First-principles data

barium hafnium manganese oxide (Ba2HfMnO6) (P4/mmm) / PBEsol (remark: not the ground state) / maximum atom-resolved spin moment 2.878 μ_B